- ScGeSbO6 (P42nm, #102), substitutional Si on the Sb site (Si_Sb): r2SCAN with HSE06 band edges (remark: further charges may be stable) transition level above valence band (0/-1) 1.16 eV, transition level below conduction band (0/-1) 2.63 eV
- TaLaGe3 (P63/mmc, #194), (10-10) surface plane, Ge-terminated, with La beneath: r²SCAN surface energy 1.00 J/m2
- Ca2GaAlO5 (Ima2), Ca migration by the vacancy mechanism, charge: 2, path: the easiest: HSE06 on a learned potential's paths migration barrier 1.93 eV
- PdLaGe2 (Cmcm, #63), (001) surface plane, PdLaGe2-terminated, with PdLaGe2 beneath: r²SCAN outer atoms move out from slab middle (La) -0.14 Å, outer atoms move out from slab middle (Pd) -0.04 Å
- cubic hafnium pyrovanadate (Pa-3, #205): r²SCAN nearest neighbours (V–O) 1.68 Å, nearest neighbours (Hf–O) 2.06 Å
- Mg2Si5N8 (Cc, #9): r²SCAN volume 11.2 Å³/atom
- cobalt arsenic sulfide (CoAsS) (Pmn21, #31), (001) surface plane, As-terminated, with Co beneath: r²SCAN work function 4.94 eV
- cubic Laves phase Ni2Pu (Fd-3m, #227), (100) surface plane, terminated by 2 Ni, with Pu beneath: r²SCAN work function 3.85 eV
- Ga2MgSiN4 (I-42m, #121), (102) surface plane, Ga2MgSiN4-terminated, with Ga2MgSiN4 beneath, from the bulk band edges: HSE06 electron affinity 2.39 eV
- Cu2GaAlO4 (P-3m1), Mg on Cu's site: r2SCAN with HSE06 band edges unpaired electrons (charge +1) 0.00, unpaired electrons (charge 0) 1
- Ga4AgCu (P4/mmm, #123), (100) surface plane, terminated by half a layer of CuGa2, with AgGa2 beneath: r²SCAN outer atoms move out from slab middle (Cu) -0.19 Å, outer atoms move out from slab middle (Ga) -0.19 Å
- Cd4SeS3 (Pmn21, #31), substitutional N on the Se site (N_Se), growth conditions most conducive to defect formation: r2SCAN+rVV10 with HSE06 band edges (remark: further charges may be stable) formation energy with Fermi level in mid gap 3.05 eV
- Y5ScN6 (C2/m), Y on Sc's site, in the growth that favours it most: r2SCAN with HSE06 band edges (remark: Its formation energy is below zero at every Fermi level, so either the crystal takes up this defect in bulk, or a competing phase that would limit it isn't listed) formation energy with Fermi level in mid gap -0.33 eV
- barium tellurite (BaTeO3) (P21/m, #11), O self-interstitial (O_i): HSE06 transition level above valence band (+1/0) 1.04 eV, transition level below conduction band (+1/0) 2.86 eV, transition level above valence band (0/-1) 1.72 eV, transition level below conduction band (0/-1) 2.17 eV, transition level above valence band (-1/-2) 2.34 eV, transition level below conduction band (-1/-2) 1.56 eV
- SnMg2SiAs4 (I-4, #82), (001) surface plane, terminated by half a layer of MgSn, with 2 As beneath, from the bulk band edges: r2SCAN+rVV10 ionization potential 5.50 eV
- antipolar orthorhombic zirconium oxide, substitutional N on the O site (N_O), 8c site at fractional coordinates (0.0, 0.02, 0.74), growth optimized for forming this defect: r2SCAN with HSE06 band edges (remark: further charges may be stable) formation energy with Fermi level at valence band top (charge +3) -2.49 eV, formation energy with Fermi level at valence band top (charge +2) -0.95 eV, formation energy with Fermi level at valence band top (charge +1) 0.77 eV, formation energy with Fermi level at valence band top (charge 0) 2.38 eV, formation energy with Fermi level at valence band top (charge -1) 4.07 eV
- cubic double perovskite barium magnesium tungstate, substitutional Pr on the Ba site (Pr_Ba): r2SCAN with HSE06 band edges (remark: further charges may be stable) unpaired electrons outside 4f shells (charge +1) 0.00, unpaired electrons outside 4f shells (charge 0) 1
- Ba3Zr2O7 (I4/mmm), Er on Ba's site, site 4e at 0 0 0.19, in the growth that favours it most: r2SCAN with HSE06 band edges formation energy with Fermi level at valence band top (charge +1) -2.20 eV, formation energy with Fermi level at valence band top (charge 0) 2.48 eV
- Sc2CF2 (P-3m1, #164), vacancy on the F sublattice (V_F), growth conditions most conducive to defect formation: r2SCAN+rVV10 with HSE06 band edges formation energy with Fermi level at valence band top (charge +1) -1.02 eV, formation energy with Fermi level at valence band top (charge 0) 0.82 eV
- SrSi6N8 (Imm2), N vacancy, site 4c at 0.21 0 0.56: HSE06 (remark: further charges may be stable) transition level above valence band (-1/-2) 4.25 eV, transition level below conduction band (-1/-2) 0.21 eV, transition level above valence band (-2/-3) 4.45 eV, transition level below conduction band (-2/-3) 0.01 eV
- InGeSe (R-3m, #166), H in an interstitial position (H_i): r2SCAN+rVV10 with HSE06 band edges transition level above valence band (+1/-1) 0.43 eV, transition level below conduction band (+1/-1) 0.31 eV
- Rh2PrP2 (P4/nmm, #129), (001) surface plane, Pr-terminated, with Rh beneath: r²SCAN work function 2.73 eV
- Cu2CsBr3 (Cmcm, #63), (010) surface plane, Cs-terminated, with Br beneath, from the bulk band edges: r2SCAN+rVV10 electron affinity 2.55 eV
- nickel carbide (Ni3C) (R-3c, #167), (0001) surface plane, C-terminated, with 3 Ni beneath: r²SCAN work function 5.86 eV